Computed values

Q: What does HSE06 ΔSCF on r2SCAN+rVV10 geometries give for a C atom (in C10H31N5Ta; bonded to 3 H and N; one of 10 alike) of reacted Ta(NMe2)5 (turned into C10H31N5Ta (with H from the slab, on Ga and O)) on amorphous InGaZnO4 with 6.9 OH per nm² (coverage 0.86 per nm²) (remark: its lab check passed, but had no case like this; one small patch, and a learned potential made the glass; the surface is metastable, as it has a lower form; other products may be lower)?
A: The C 1s core ionization energy (relative to the vacuum level of the surface with no adsorbate, calibrated using one experimental peak) is 290.70 eV.

Q: What does transition-state theory on r2SCAN+rVV10 give for the reaction O-[C3H9Si]* + TaCl5 → O-TaCl4* + [C3H9Si]Cl at a full inhibitor layer of (dimethylamino)trimethylsilane (bound by SiMe3(NMe2) + H* → SiC3H9* + C2H7N; 0.7 per nm²) on methylated amorphous SiO₂ as a model for SiOCH, with 2.8 Si–CH₃ nm⁻² and 1.4 OH nm⁻² (1.45 nm² slab cell, gas phase at 10 Pa) (remark: not checked against measurements; one patch of a glass that a learned potential made; the slab may have a lower form; with estimated vibrations)?
A: The activation energy for reaction out of the adsorbed state from the Arrhenius equation at 400 °C is 1.62 eV, the log10(A / s⁻¹) for the reaction from the adsorbed state at 400 °C is 12.2, the base-10 logarithm of the unimolecular rate constant from the adsorbed state in s⁻¹ at 400 °C is 0.0, the log kb (base 10, backward reaction, s⁻¹) at 400 °C is -1.5 and the log10 of the reaction probability per surface collision at 400 °C is -13.9.

Task: estimate the LAK result for interstitial H in a stack of monoclinic HfO2(010) between Mo(110) electrodes with 5.6 more O per nm² (1.6 Å from the outermost atomic plane of the electrode at interface 1, 9.4×10¹³ cm⁻²) (remark: one site in one model; only its sign was checked against measurements).
Answer: ΔΦB,n (> 0 when the effective work function increases) 0.15 eV

Q: What does DFT (r2SCAN) give for Si substituting for Ti at the coincidence interface of C54 TiSi2(001) with Ta-terminated WC-type TaN(0001) (substituting on the most open Ti site, one antisite atom per 1.38 nm², matched at 7:19 surface cells, rotated by 4.2°, TaN strained by -1.2% and -1.8%, with a the shortest axis and c the longest) (remark: not checked against measurements; an idealized interface, with no sites tried inside the TaN; the host has moments that may be an artifact)?
A: The bulk-to-segregation-site energy difference for the solute, substitutional in bulk TiSi₂ as reference (negative = exothermic segregation) is -3.43 eV.

Task: estimate the PBE0-D3(BJ) result for gaseous Te(OtBu)2.
Answer: d(Te-O), centre to ligand 1.945 angstrom, IAO partial charge of the central Te atom 0.82 e and Bader charge of the central Te atom 1.11 e

Task: estimate the r2SCAN-D4//ωB97X-D3(BJ) result for the gas-phase dissociative electron attachment e⁻ + CH2(SiMe3)2 → (CH3)2SiCH2Si(CH3)3 + CH3⁻ (parent molecule: bis(trimethylsilyl)methane) (remark: not checked against measurements).
Answer: 0 K thermochemical threshold energy 3.72 eV

Q: What does r2SCAN+rVV10 give for the reaction Hf(NMe2)4 → HfC8H24N4(H)* (in which the surface's O-H bond parts, with what it took from the surface in brackets; Hf(NMe2)4 = tetrakis(dimethylamido)hafnium) at a full inhibitor layer of trimethoxy(phenyl)silane (bound by SiPh(OMe)3 + H* → SiC8H11O2* + CH4O; 2.5 per nm²) on a-HfO₂ with a surface OH coverage of 6.7 per nm² (1.19 nm² of surface per supercell) (remark: not checked against measurements; a product has no bond to the surface, and might desorb; a surface atom is drawn up, over an unknown barrier; one patch of a glass that a learned potential made)?
A: The reaction energy with the products still adsorbed, referenced to the separated reactants is 0.66 eV.

Task: estimate the binary-encounter-Bethe (BEB) theory on Hartree-Fock orbitals with an ωB97M-V threshold result for gaseous Sn(CH2tBu)Cl3 (name: trichloro(neopentyl)tin) (remark: not checked against measurements).
Answer: total electron ionization cross section at 12 eV 0.194 Å², total electron ionization cross section at 15 eV 2.17 Å², total electron ionization cross section at 20 eV 7.91 Å², total electron ionization cross section at 30 eV 16.2 Å², total electron ionization cross section at 50 eV 23.2 Å² and total electron ionization cross section at 70 eV 24.5 Å²

Q: What does ωB97M-V with measured sublimation enthalpies give for the reaction Ru(C2H5)Cp(CO)2(g) + 6 H2(g) + NH3(g) → Ru(s) + HCN(g) + 2 CO(g) + 6 CH4(g) (remark: this method missed its lab check)?
A: The enthalpy of reaction at 298 K is -3.43 eV.

Q: What does HSE06 on r2SCAN geometries give for an O atom (bonded to 2 Ga and 1 Zn; 3.95 Å from the defect) at interstitial H (charge +1; as a hydroxyl; nearest metals Ga at 2.5 Å, Ga at 2.5 Å, Zn at 2.5 Å, Zn at 2.5 Å and Ga at 2.6 Å) in amorphous gallium zinc oxide with an atomic Ga:Zn ratio of 5:1 (remark: such values missed their lab check; a learned potential made the glass; includes a lasting rearrangement of the glass)?
A: The NQCC C_Q for ¹⁷O is 5.57 MHz.

Task: estimate the r2SCAN-D4//ωB97X-D3(BJ) result for the EI fragmentation PH₂(CF₃) + e⁻ → [CF₃]⁺ + PH₂ + 2e⁻ (gas phase) (remark: not checked against measurements).
Answer: 0 K thermochemical threshold energy 11.93 eV

Task: estimate the CCSD(T)//ωB97X-D3(BJ) result for the vapor-phase conversion of MoF₆ and BCl₃ into MoClF₅ and BCl₂F by exchange of ligands (remark: not checked against measurements).
Answer: ΔH of reaction at 298 K -34.5 kJ mol⁻¹

Task: estimate the DFT (r2SCAN) result for an O atom (bonded to 3 Ga at 1.81 to 1.88 Å) in amorphous Ga2O3 (defect-free, quenched sample 2) (remark: such values missed their lab check; a learned potential made the glass).
Answer: NQCC C_Q for ¹⁷O 5.11 MHz and EFG tensor asymmetry 0.81

Q: What does rev-vdW-DF2//r2SCAN+rVV10 give for the reaction O-H* + Ru(EtCp)2 → O-Ru(EtCp)* + EtCpH (Ru(EtCp)2 = bis(ethylcyclopentadienyl)ruthenium) at a full inhibitor layer of trimethoxy(propyl)silane (bound by Si(nPr)(OMe)3 + H* → SiC5H13O2* + CH4O; 2.0 per nm²), less one molecule per cell, on a-TiO₂ with a surface OH coverage of 4.1 per nm² (1.46 nm² of surface per supercell) (remark: not checked against measurements; one patch of a glass that a learned potential made)?
A: The apparent barrier (transition state vs. separated reactants) is 0.87 eV, the activation energy Ea referenced to the adsorbed state is 1.71 eV, the increase in TS energy caused by the inhibitor, relative to the uninhibited surface, each at its best site is 0.42 eV, the reaction energy with the products still adsorbed, referenced to the separated reactants is -0.13 eV and the E(separated products) − E(separated reactants) is 1.66 eV.

Q: What does RPBE//r2SCAN+rVV10 give for the reaction H(surface) + 1/2 F2(g) → F(surface) + 1/2 H2(g) on H-terminated Si(110) surface, one H atop each top Si atom, after F substitution of 2.4 H nm⁻² (periodic surface cell, 1.25 nm² in area) (remark: r2SCAN+rVV10 missed its lab check on metals)?
A: The mean ΔE_rxn from zero up to this coverage is -3.54 eV.

Q: What does PBE0-D3(BJ)//ωB97X-D3(BJ) give for gaseous InH3(SMe2) (name: (dimethyl sulfide)trihydridoindium) (remark: not checked against measurements)?
A: The vertical ionization potential is 9.31 eV, the AEA (anion consists of loosely bound fragments) is 0.26 eV and the negative-ion vertical detachment energy (ion made up of loosely held fragments) is 3.61 eV.